Calculated properties

- InAlPSb [Pmm2], on the lattice of InAlAsSb: r2SCAN computed direct band gap 0.506 eV
- Cs2KTlF4 [Cm]: r2SCAN+D3(BJ)-ATM formation energy from the elements -2.63 eV atom⁻¹
- Li₂BaSbP [#107]: LDA average volume per atom 22.0 A^3/atom
- Li₂ZrP₂ [#164]: OFR2 formation energy from the elements -1.02 eV atom⁻¹
- Sn₇S₅Se₂ [#166]: r2SCAN formation energy from the elements -0.41 eV atom⁻¹
- Cu₂InAuSn₂ [#115]: r2SCAN (remark: without LO-TO splitting) highest optical phonon frequency at Γ 183 cm-1
- BiGaTeO₆ [#149]: r2SCAN+D3(BJ) (remark: without LO-TO splitting) highest optical phonon frequency at Γ 711 cm-1
- PtCu₅ [#123]: PBEsol+SOC computed band gap 0.00 eV
- ordered Mg₀.₅Cd₀.₅SiP₂ [#82]: r2SCAN computed direct band gap 1.725 eV
- CdAl₄P₄Se [#160]: optB86b-vdW average volume per atom 22.0 A^3/atom
- VRuP [#216]: PET-MAD-S 1.6 (machine-learned potential) polycrystalline shear modulus in the Voigt-Reuss-Hill approximation 78.50 GPa, isotropic Young's modulus in the Voigt–Reuss–Hill (VRH) scheme 208.1 GPa, C11 271.8 GPa, C12 162.1 GPa, C44 99.85 GPa, ν (Hill average) 0.325
- HgIn₂PbBr₄ [#12]: r2SCAN ⟨d⟩ from the In site to its 8 NNs 3.350 Å
- Rh₂Au₃ [#139]: SOGGA formation energy from the elements 0.19 eV atom⁻¹
- PtCu₃ [#166], constrained to the PtNi₃ lattice: EAM (force field) lowest optical-branch frequency at the BZ center (negative for an imaginary mode) 63.06 cm-1
- AgHg₂BS₄ [#31]: mBJ computed band gap 1.59 eV
- LaCuZnGe2 [I-4m2]: rSCAN DOS within ~0.2 eV of E_F 0.370 states/eV per atom